Computed values

sulfur substituting for copper at the metastable Σ5 (310)[001] symmetric tilt GB in θ-CuAl₂, 0.91 nm² per solute atom; RPBE (remark: not checked against measurements; the solute relaxes over 1 Å off that site); segregation energy from its most stable form, off the lattice sites beside an empty Cu site, in bulk CuAl2 (negative if bound) (most stable site) -1.18 eV